Computed values

The reaction SiH3Cl → SiH3* + Cl* (opening one of the surface's Si-Ge bonds) on Si₀.₅Ge₀.₅(100)-2×1 surface with one chlorine atom bonded to each end of every dimer (1.22 nm² supercell) was studied in optB88-vdW//r2SCAN+rVV10 (remark: not checked against measurements; one random arrangement of the alloy), where its reaction energy with the products still adsorbed, referenced to the separated reactants equals 0.92 eV.

The reaction Cl* + aniline → NHPh* + HCl on chlorinated (1̄11) surface of monoclinic HfO₂ with terminal and bridging Cl coverages of 2.3 and 6.9 nm⁻², respectively (1.31 nm² supercell) was studied in r2SCAN+rVV10 (remark: not checked against measurements; includes the strain of a crowded layer), where its reaction energy with the products still adsorbed, referenced to the separated reactants equals 0.62 eV, its ΔE_rxn (separated reactants → separated products) equals 0.86 eV and its desorption energy E_des of the gas-phase product equals 0.24 eV.

The reaction CoCp(CO)2 → Co(C5H5)(CO)* + CO (CoCp(CO)2 = dicarbonyl(cyclopentadienyl)cobalt) at a full inhibitor layer of acetic acid (bound by AcOH + OH* → C2H3O2* + H2O; 3.4 per nm²) on OH-terminated amorphous SiO₂ (4.1 OH nm⁻²) (1.45 nm² supercell) was studied in HSE06-D3(BJ)//r2SCAN+rVV10 (remark: not checked against measurements; one patch of a glass that a learned potential made; the slab has a lower form), where its reaction energy with the products still adsorbed, referenced to the separated reactants equals 1.48 eV and its ΔE_rxn (separated reactants → separated products) equals 1.64 eV.

Within optB88-vdW//r2SCAN+rVV10, the reaction O-H* + HfCp(NMe2)3 → O-Hf(NMe2)3* + CpH (HfCp(NMe2)3 = (cyclopentadienyl)tris(dimethylamido)hafnium) on Si(100)-(2×1) with one Si–OH and one Si–H per dimer and all Si–OH sites along the same edge of the row (1.18 nm² supercell) (remark: not checked against measurements) is found to have a reaction energy with the products still adsorbed, referenced to the separated reactants of -0.96 eV, a ΔE_rxn (separated reactants → separated products) of -0.92 eV, a ΔEr for non-interacting reactants going to non-interacting products, with the surface annealed of -1.01 eV and a desorption energy E_des of the gas-phase product of 0.05 eV.

The reaction Ru(EtCp)2 → C14H17Ru* + H* (by C-H scission; Ru(EtCp)2 = bis(ethylcyclopentadienyl)ruthenium) at a full inhibitor layer of butyl(dimethylamino)dimethylsilane (bound by SiMe2(nBu)(NMe2) → SiC8H20N* + ½ H2; 1.3 per nm²), less one molecule per cell, on bare Cu(111) (1.48 nm² cell) was studied in rev-vdW-DF2//r2SCAN+rVV10 (remark: not checked against measurements; the inhibitors move aside, over an unknown barrier), where its reaction energy with the products still adsorbed, referenced to the separated reactants equals 0.31 eV.

Within optB88-vdW//r2SCAN+rVV10, the reaction Mo(PhEt)* + H2 → MoH(PhEt·H)* on amorphous WO3 with 4.1 OH per nm² (a model of tungsten's native oxide), carrying the product of Mo(PhEt)2 → Mo(PhEt)* + PhEt (1.46 nm² cell) (remark: not checked against measurements; one patch of a glass that a learned potential made; the precursor's own reaction is doubtful) is found to have a reaction energy with the products still adsorbed, referenced to the separated reactants of 0.03 eV.

The reaction RuCpEt(CO)2 → RuC7H5O2* + C2H5* (RuCpEt(CO)2 = dicarbonyl(cyclopentadienyl)(ethyl)ruthenium) on disordered RuO₂/Ru(0001) with 3.8 OH nm⁻², a stand-in for ruthenium's native oxide (1.57 nm² supercell) was studied in rev-vdW-DF2//r2SCAN+rVV10 (remark: not checked against measurements; its electronic state is in doubt; one patch of a glass that a learned potential made), where its reaction energy from the separated reactants to the adsorbed products, with the surface annealed equals -1.51 eV.

The reaction MoO2Cl2 → MoO2Cl2* (between the inhibitors) at a full inhibitor layer of isopropanol (bound by iPrOH → C3H7O* + ½ H2; 5.0 per nm²), less one molecule per cell, on bare (100) face of TiN (1.78 nm² supercell) was studied in r2SCAN+rVV10 (remark: not checked against measurements), where its reaction energy with the products still adsorbed, referenced to the separated reactants equals -4.01 eV.

The reaction RuCp2 → C10H9Ru* + H* (by C-H scission, and then H2O leaves to the gas, taking the surface's OH with it; RuCp2 = bis(cyclopentadienyl)ruthenium) on amorphous MoO3 with 4.1 OH per nm² (a model of molybdenum's native oxide) (1.46 nm² cell) was studied in optB88-vdW//r2SCAN+rVV10 (remark: not checked against measurements; a structure isn't fully relaxed; one patch of a glass that a learned potential made), where its ΔE_rxn (separated reactants → separated products) equals 0.58 eV.

The reaction MoF6 → MoF5* + F* on molybdenum (110) surface with an ordered (2×1) oxygen adlayer in three-fold hollows at half-monolayer coverage (1.12 nm² supercell) was studied in optB88-vdW//r2SCAN+rVV10 (remark: not checked against measurements), where its reaction energy with the products still adsorbed, referenced to the separated reactants equals -2.05 eV.

The reaction RuO4 → RuO3* + O* at a full inhibitor layer of benzenethiol (bound by PhSH → C6H5S* + ½ H2; 1.9 per nm²) on clean Ru(0001) (1.57 nm² supercell) was studied in r2SCAN+rVV10 (remark: not checked against measurements; the inhibitors move aside, over an unknown barrier), where its reaction energy with the products still adsorbed, referenced to the separated reactants equals -4.70 eV.

The reaction HfCp(NMe2)3 → C11H22HfN3* + H* (by C-H scission, on the surface's metal atoms; HfCp(NMe2)3 = (cyclopentadienyl)tris(dimethylamido)hafnium) on bare cubic TaN(100), distorted (1.54 nm² cell) was studied in rev-vdW-DF2//r2SCAN+rVV10 (remark: not checked against measurements; a structure isn't fully relaxed; its electronic state is in doubt; the ideal slab's distortion is peculiar to this cell), where its reaction energy with the products still adsorbed, referenced to the separated reactants equals -3.35 eV.

The reaction C4H9S* → C4H9* + S* at a full inhibitor layer of butanethiol (bound by BuSH → C4H9S* + H*; 3.6 per nm²) on clean CoSi₂(111) terminated by a Si-Co-Si trilayer (1.10 nm² supercell) was studied in optB88-vdW//r2SCAN+rVV10 (remark: r2SCAN+rVV10 missed its lab check on layers' densities and losses; the products may lie far above their lowest places), where its energy of reaction to the adsorbed products equals -0.81 eV.

The reaction MoO2(acac)2 → MoO(acac)2* + O* (MoO2(acac)2 = bis(acetylacetonato)dioxomolybdenum) at a full inhibitor layer of butanethiol (bound by BuSH → C4H9S* + ½ H2; 6.1 per nm²), less one molecule per cell, on clean W(110) (1.48 nm² supercell) was studied in r2SCAN+rVV10 (remark: not checked against measurements; the inhibitors move aside, over an unknown barrier; the reference layer relaxed to a lower form), where its reaction energy with the products still adsorbed, referenced to the separated reactants equals 0.95 eV.

Within HSE06-D3(BJ)//r2SCAN+rVV10, the reaction Ru(chd)(CO)2* + H2 → Ru(chd)(CO)(H2)* + CO (with further changes of bonds) on AlN(0001), with NH2 on three in four of the top Al atoms and NH3 on the rest, carrying the product of Ru(chd)(CO)3 → Ru(chd)(CO)2* + CO (1.00 nm² cell) (remark: not checked against measurements; the polar slab has an unscreened field; the reference surface relaxed to a lower form; the surface rearranged as it relaxed) is found to have a reaction energy with the products still adsorbed, referenced to the separated reactants of 1.18 eV, a ΔE_rxn (separated reactants → separated products) of 1.39 eV and a desorption energy E_des of the gas-phase product of 0.21 eV.

The reaction Ru(cymene)(chd·H)* + H2 → Ru(chd·H)(H2)* + cymene on β-Si3N4(0001) with 6.0 OH and 6.0 NH per nm², carrying the product of O-H* + Ru(cymene)(chd) → O-Ru(cymene)(chd·H)* (1.50 nm² supercell) was studied in rev-vdW-DF2//r2SCAN+rVV10 (remark: not checked against measurements; the slab has a lower form), where its ΔE_rxn (separated reactants → separated products) equals 1.07 eV.